First-principles data

| crystal | symmetry | case | method | remark | Q (V_N mechanism, equilibrium, Ta-rich, from the most stable site) [eV] | equilibrium activation energy for diffusion by the N vacancy mechanism, relative to its most stable site (N-rich limit) [eV] |
|---|---|---|---|---|---|---|
| TaN | P-6m2 | dissolved Al, rich limits set by the pure elements or spontaneous vacancies, ignoring other compounds | r²SCAN | this method missed its lab check; may not be converged with the cell's size; this route is in doubt | 10.40 | 18.36 |